Simulation summary

1. an O vacancy with added F near the interface of monoclinic HfO2(001) on amorphous SiO2, 0.5 Å into the monoclinic HfO2 from interface 2: HISS (remark: one site in one model; a metastable level in HSE06; the same calculation in HSE06 missed its lab check) defect level (+1/0) measured from the valence band edge of monoclinic HfO2 4.71 eV